First-principles data

Q: What does HSE06@PBE give for a 2D sheet of MoTe4Br (P-1, no. 2) (layer count 1)?
A: The theoretical smallest direct gap is 1.621 eV.